{"formula": "ordered ZnSe0.5Te0.5", "sg": "R3m", "xc": "PBEsol", "volume [Å³/atom]": 25.1}
{"formula": "Zr2RuGe2(100) surface", "sg": "P4/mbm", "case": "6.4-Å-thick slab", "xc": "r2SCAN+D3(BJ)", "work function [eV]": 4.03}
{"formula": "Mg3Zn4O7", "sg": "Imm2", "case": "La substituting for Mg (site 2 of 2), 1 in 6", "xc": "r2SCAN", "substitution energy [eV]": 0.35}
{"formula": "lanthanum diarsenide (LaAs2)", "sg": "P21/c", "case": "(001) face, 20.3-Å-thick slab", "xc": "HSE06", "mean distance to the nearest neighbour [Å]": 2.666, "distance between the film's outermost nuclei [Å]": 18.62, "shortest distance between two atoms [Å]": 2.470}
{"formula": "Zn2SnS4", "sg": "P-42m", "xc": "HSEsol", "onset of strong absorption (10 per μm) [eV]": 3.513, "reflectance at 589 nm [%]": 18.84, "refractive index at 589 nm": 2.534, "extinction coefficient at 589 nm": 0.000, "refractive index at 193 nm": 3.002, "extinction coefficient at 193 nm": 1.847}
{"formula": "KRhSe2(11-20) surface", "sg": "R3m", "case": "5.7-Å-thick slab", "xc": "HSE06", "theoretical smallest direct gap [eV]": 0.389}
{"formula": "Hf3Pd2Al3", "sg": "P-62m", "xc": "r2SCAN+SOC", "density of states within about 0.4 eV of the Fermi level [states/eV per atom]": 0.516}
{"formula": "Sc4CS3(100) surface", "sg": "I4/mmm", "case": "10.1-Å-thick slab", "xc": "r2SCAN", "work function [eV]": 2.80}
{"formula": "Zr3GeO8", "sg": "I-42m", "case": "Ti_Zr center (4-fold site), substituted fraction x = 1/6", "xc": "r2SCAN", "theoretical widest gap near the Fermi level [eV]": 3.625, "theoretical gap between filled and empty levels [eV]": 3.625}
{"formula": "ordered Mg0.4Zn0.6Se(100) surface", "sg": "I-4m2", "case": "8.1-Å-thick slab", "xc": "PBEsol", "theoretical band gap [eV]": 2.14}
{"formula": "beta-tungsten(311) surface", "case": "5.1-Å-thick slab", "xc": "HSE06", "work function [eV]": 4.22, "experiment": "W (Im-3m): work function 4.55 eV ((311) face, 300 K, thermionic electron beam method)"}
{"formula": "Ir4Cu", "sg": "I4/m", "case": "Ag_Ir center, doped with 3.12% silver", "xc": "r2SCAN", "density of states within about 0.4 eV of the Fermi level [states/eV per atom]": 0.876}